r2SCAN+rVV10 predicts that the ligand transfer F* + AlCl2(CH3) → Cl* + AlFCl(CH3), which hands Cl to a top Ga atom (originally bonded to 3 F and 2 O) on fluorine-passivated β-Ga2O3(010) with 11.6 fluorine atoms per nm² (1.37 nm^2 surface supercell) (remark: the surface is metastable, as it has a lower form) has a bond length of the newly formed Cl–Ga bond in the product state of 2.35 Å.